DFT results

BaTi2SnO6 (space group P4/mmm, no. 123), using the SrTi2SnO6 cell parameters by PBEsol (remark: doubtful) => directional harmonic mean hole mass ⟨1/mh*⟩⁻¹ 0.789 m_0
Rb2CdHfSe4 (space group P-6m2, no. 187) by PET-OMAD-S (machine-learned potential) => second-order elastic constant C11 40.91 GPa, second-order elastic constant C12 41.34 GPa, second-order elastic constant C13 11.99 GPa, second-order elastic constant C33 14.30 GPa, second-order elastic constant C44 8.60 GPa
AlBNP (space group P-6m2, no. 187) by PBE+D3(BJ) => crystal density 2.449 g/cm³, avg. NN distance rNN 1.822 Å, unit-cell parameter a 3.157 Å, lattice parameter c 6.503 Å, average P-site bond length (3 nearest neighbors) 1.822 Å
AsSc3SeTe5 (space group Cm, no. 8) by PBE+D3(BJ) (remark: doubtful) => N(E) within ~0.2 eV of EF 0.227 states/eV per atom
Sn2AlTaO6 (space group P4/mmm, no. 123) by mBJ => directional harmonic mean hole mass ⟨1/mh*⟩⁻¹ 0.448 m_0
ordered BaHf0.5Zr0.5O3 (space group P4/mmm, no. 123), +2.25% [001] uniaxial strain by PBE => calculated E_gap 3.35 eV
NiAs-type CrSe (space group P63/mmc) by LAK (remark: not the ground state) => net magnetic moment μ 2.00 μB per atom
BaCaYNbO6 (space group F-43m, no. 216) by MACE-MPA-0 (machine-learned potential) => volume 15.2 Å^3/atom